According to DFT-r2SCAN, K4CO4 in I-4 has a D_calc of 2.65 g/cc, a formation energy with respect to competing phases of 187 meV/atom and an E_coh of 3.96 eV/atom.